Computed values

Au1 La3 Zn2 [P4/mmm] was studied in DFT (PBEsol), where its density of states within about 0.2 eV of the Fermi energy equals 0.998 states/eV per atom, its modulus of rigidity (Hill average) equals 24.40 GPa, its Hill Young's modulus E_H equals 64.31 GPa, its single-crystal elastic constant C11 equals 82.01 GPa, its single-crystal elastic constant C12 equals 51.84 GPa and its single-crystal elastic constant C13 equals 46.90 GPa.